According to r²SCAN+D4, C12H13BNF (P1, triclinic) has a density of 1.25 g/cm^3.
At the hybrid DFT (HSE06) level, Mg3GeTe4 (R-3m) shows a computed direct band gap of 1.73 eV.
At the DD-RSH-CAM with spin-orbit coupling level, monoclinic GaAlO3 (C2/m) shows a computed DD-RSH-CAM direct–fundamental gap difference Eg,dir − Eg of 0.05 eV.
When KReO4 (I41/a) is measured, the formation enthalpy is -263 kcal/mol. According to r²SCAN+rVV10, scheelite-type KReO4 has a formation energy from the elements of -2.06 eV/atom.
At the DFT (r2SCAN) level, the lithium calcium niobium silicide Li3Ca4NbSi4 (P-43m, cubic) shows a density of 2.24 g/cm^3, a signed distance to the hull of all other phases (positive above) of 237 meV/atom and a cohesive energy per atom of 3.45 eV/atom.
At the HSE06+D3 level, RaSnSeS2 (Pnma, orthorhombic) shows a computed direct band gap of 1.76 eV, a computed Eg (with SOC) of 1.50 eV, a density of 6.39 g/cm^3 and a signed distance to the hull of all other phases (positive above) of -4 meV/atom.
At the DFT (r2SCAN) level, the cesium neptunium oxide CsNpO4 (Pbcm, orthorhombic) shows a computed VBM–CBM gap of 1.25 eV.
At the TASK level, ZnHfN2 (Pna21) shows a computed Eg,dir^TASK − Eg,fund^TASK of 0.56 eV.
At the DFT (r2SCAN) level, the (100) surface plane of titanium molybdenum nitride Ti2Mo2N3 (I4/mmm, tetragonal) shows a γ_surf of 1.82 J m⁻².
At the DFT (r2SCAN) level, the lithium chromium telluride LiCr2Te4 (Fd-3m, cubic) shows a net magnetic moment μ of 0.78 μ_B/atom.
At the r²SCAN+U level, FeTi2SbO8 (C2/m, monoclinic) shows a shear modulus of 113 GPa and a Young's modulus of elasticity of 289 GPa.
According to Boltzmann equation in PET-MAD, on a structure that the potential relaxed and DFT didn't, with Rb's mass set to 223, Rb2Si4O9 (P-1) (temperature: 300, mass of: Rb, mass: 223.0) has a relative coherence contribution to the lattice thermal conductivity at room temperature (BTE, machine-learned potential, mass of one element modified) of 31.31 %, a 4ph share of the total scattering rate of heat-carrying phonons at room temperature (phonon BTE with an ML potential, mass substitution on one element) of 14.7 %, a mean free path Λ50 at which the normalized cumulative κ_lat reaches 0.5 (BTE with an ML potential, one element's mass modified, T = 300 K) of 2.0 nm, an a-axis phonon thermal conductivity κph at room temperature (Boltzmann transport, machine-learned force field, one element's mass artificially changed) of 1.27 W/m·K, a lattice thermal conductivity along the b axis at room temperature from the Boltzmann transport equation using a machine-learning potential with the atomic mass of one element changed of 1.31 W/m·K and a lattice thermal conductivity along the c axis at room temperature (BTE, machine-learning potential) with the atomic mass of one element changed of 0.48 W/m·K.